DFT results

intermetallic La5RhGa2 in Pbam was studied in DFT-r2SCAN, where its ρ_calc equals 6.57 g/cm³, its decomposition energy (negative if stable) equals 6 meV/atom, its cohesive energy E_c equals 4.44 eV/atom and its N(E_F) equals 0.88 per eV per atom.
CaTm2S4 (calcium thulium sulfide) in Pnma was studied in DFT-r2SCAN, where its formation energy from the elements equals -2.4 eV/atom.